First-principles data

According to PBEsol, the (1 0 3) face of Pd2YSi2 [I4/mmm, No. 139] has a work function of 4.18 eV.
According to r²SCAN, IrAl8Cd15Ag8O32 [I-4, No. 82] (remark: the magnetic order is undecided) has a total magnetic moment per atom of 0.03 μB/atom.
At the a search for surface states (r2SCAN) level, SnGa4Sb2Te [I-42m, No. 121] (remark: may differ on a face or cut of like energy; a narrow gap among heavy atoms, without spin-orbit coupling) shows a computed energy depth to which empty surface states extend into the bandgap of 0.00 eV, a computed band gap narrowing due to occupied surface states of 0.00 eV and a computed total in-gap energy width of surface states of 0.00 eV.
According to r²SCAN, 6H-AlCaSi has a shear elastic modulus of 44 GPa and a tensile modulus of 105 GPa.
At the r²SCAN level, K2NiF4-type CrSr2O4 shows a total magnetic moment per atom of 0.00 μB/atom.
At the HSE06 level, Y2CS [P63/mmc, No. 194] shows a computed band gap E_g of 0.67 eV.
According to PBEsol, the (1 1 6) face of Cu2DyGe2 [I4/mmm, No. 139] has a work function of 4.07 eV.
According to r²SCAN, the (110) surface of Pr2Ti3O8Br2 [Pbcn] has a surface energy σ of 0.45 J m⁻².
According to r²SCAN, SnLaCa2N [P4/mmm, No. 123] has a formation energy per atom of -1.16 eV atom⁻¹.
At the r2SCAN+U level, Mn2Ba3O8 [R-3m, No. 166] shows an OH* binding free energy ΔG_OH of 0.08 eV, an OER overpotential of 0.62 V, a Gibbs free energy change for converting adsorbed OH to adsorbed O of 1.50 eV and an absolute difference between 1.6 eV and the free energy change of the OH-to-O step of 0.10 eV.
At the HSE06 level, Dion–Jacobson Ta3Ca2RbO10 shows a computed band gap E_g of 3.72 eV.
At the r²SCAN level, the (10-10) face of InSc2S [P63/mmc, No. 194] (remark: on (10−10), next to Sc) shows a ΔE‡_diss(NH3*, r²SCAN) of 0.90 eV and an E_TS(NH3 dissociation, r²SCAN) of -0.137 eV.
At the r²SCAN level, the (1 0 3) face of V2TiC2 [Immm, No. 71] shows a surface energy σ of 2.28 J m⁻².
According to r²SCAN, GaRuV6 [Pm-3, No. 200] has a mass per unit volume of 7.42 g/cm³, a formation energy with respect to competing phases of 26 meV/atom, an E_coh per atom of 4.93 eV atom⁻¹ and a DOS(E_F) of 0.83 per eV per atom.
According to r2SCAN+rVV10, kesterite ZnAg2SiSe4 (face: (0 0 1)) has a surface energy of the most stable (001) termination of 0.50 J m⁻² and an electron work function ϕ of the (001) facet in its energetically favoured termination of 5.83 eV.
At the r²SCAN level, monoclinic GeP shows a total magnetic moment per atom of 0.00 μB/atom.